crystal, space group, functional, spin splitting of the valence band [meV], linear-in-k valence-band spin-splitting parameter [eV Å], conduction-band spin splitting [meV], coefficient α of the linear-in-k spin splitting in the conduction band [eV Å]
LiCeF5, "I4_1/a, tetragonal", r2SCAN + SOC, 0.00, 0.00, 0.00, 0.00